{"compound": "cubic BeS2", "space_group": "Pa-3", "method": "r2SCAN meta-GGA", "bulk modulus [GPa]": 93}
{"compound": "tetragonal Au2InGa3", "space_group": "P-4m2", "method": "r2SCAN meta-GGA", "bulk modulus [GPa]": 81}
{"compound": "cubic Hf4C3N", "space_group": "Pm-3m", "method": "r2SCAN meta-GGA", "bulk modulus [GPa]": 257}
{"compound": "monoclinic LaCuO3", "space_group": "C2/c", "method": "r2SCAN+U", "bulk modulus [GPa]": 90}
{"compound": "hexagonal HgWSe2", "space_group": "P-6m2", "method": "r2SCAN+rVV10", "bulk modulus [GPa]": 44}
{"compound": "LiTi5N6", "space_group": "C2/m", "method": "DFT (PBEsol)", "bulk modulus [GPa]": 267}
{"compound": "tetragonal LaAgCd10", "space_group": "I4_1/amd", "method": "r2SCAN meta-GGA", "bulk modulus [GPa]": 66}
{"compound": "hexagonal Zr8B12SeS", "space_group": "P-6m2", "method": "r2SCAN meta-GGA", "bulk modulus [GPa]": 216}